Ti [P6₃/mmc], vacancy-mediated iridium diffusion, substitutional on the Ti site, paired with V_Ti by r²SCAN => Ir magnetic moment in the lowest-energy configuration 0 μB, relaxation volume Ω_rel of the lowest-energy state -12.9 Å3, shortest Ir–Ti interatomic distance in the most stable configuration 2.63 angstrom